Computed values

| Compound | System | Functional | Remark | Result |
|---|---|---|---|---|
| hydroxylated m-HfO2(-111) (2.3 terminal OH nm⁻², 2.3 bridging OH nm⁻²) | reaction O-MoO2Cl* + H2O → O-MoO2(OH)* + HCl (co-reactant's ligand exchange; following O-H* + MoO2Cl2 → O-MoO2Cl* + HCl; the grafted Mo is bonded to two O of the surface), slab model with a 1.31 nm² lateral cell | RPBE//r2SCAN+rVV10 | r2SCAN+rVV10 missed its lab check on barriers; a higher saddle may lie on the way; the barrier may be largely the molecule's release from another site | surface reaction barrier from the adsorbed reactant, E_act 1.51 eV; E_TS − E(separated reactants) 0.75 eV; E_a,rev (from adsorbed products) 0.44 eV |
| (110) face of silicon capped with hydrogen atoms | reaction H* + H* → H2(g) (recombinative desorption) at two top atoms that surface each other across a trough (Si-H and Si-H), slab model with a 1.25 nm² lateral cell | RPBE//r2SCAN+rVV10 | r2SCAN+rVV10 missed its lab check on barriers | forward activation energy 2.29 eV; E_a,rev (from adsorbed products) 0.23 eV |
| otherwise hydrogen-covered Si0.5Ge0.5(001)-(2×1) surface, epitaxially strained to the Si lattice parameter (−2.0%) | reaction Cl* + H* → HCl(g) (recombinative desorption) at the two atoms of one dimer (Si-Cl and Ge-H), slab model with a 2.36 nm² lateral cell | rev-vdW-DF2//r2SCAN+rVV10 | r2SCAN+rVV10 missed its lab check on barriers; no saddle was found; one random arrangement of the alloy | forward activation energy 2.24 eV |
| a-SiO2 (4.1 OH/nm²) | reaction C2H3O2* + H2O → AcOH + OH* at a full inhibitor layer of acetic acid (bound by AcOH + OH* → C2H3O2* + H2O; 3.4 per nm²), 1.45 nm² of surface per supercell | ωB97M-V//r2SCAN+rVV10 | r2SCAN+rVV10 missed its lab check on layers' densities and losses; one patch of a glass that a learned potential made; the saddle covers only part of the step; the slab has a lower form | E_TS − E_IS, with the adsorbed state as initial state (IS) 0.64 eV; energy of the transition state with respect to the separated reactants 0.10 eV |